The (101) surface of tetragonal MgAl2Te4 (magnesium aluminum telluride) (I-4) was studied in r2SCAN (remark: may be polar), where its surface energy equals 0.4 J/m2.

rhombohedral Hf2Mo2C3 (hafnium molybdenum carbide) (R-3m) (rich: C) was studied in r2SCAN, where its surface energy of the lowest termination of the easiest face at the C-rich limit equals 1.69 J/m² and its work function of the lowest termination of the easiest face at the C-rich limit equals 3.78 eV.

Within r2SCAN, hexagonal Sc6NiSb2 (scandium nickel antimonide) (P-62m) is found to have a volume of 22 Å³/atom.

monoclinic GaCrO3 (gallium chromium oxide) (C2/c) was studied in r2SCAN, where its volume equals 11 Å³/atom.